Simulation summary

monoclinic hafnium(IV) oxide, Ba_Hf-W_Hf associate, charge +1, spin 1/2, about C1 symmetry, nucleus: Ba with 8 O at 2.41 to 3.27 Å, part of the defect, 4.43 Å from the atom with the most spin by r²SCAN on HSE06 geometries (remark: a lower, rearranged state exists) → quadrupole coupling eQVzz/h of ¹³⁷Ba -117 MHz, net spin on the atom (in its Voronoi cell) 0.023 electrons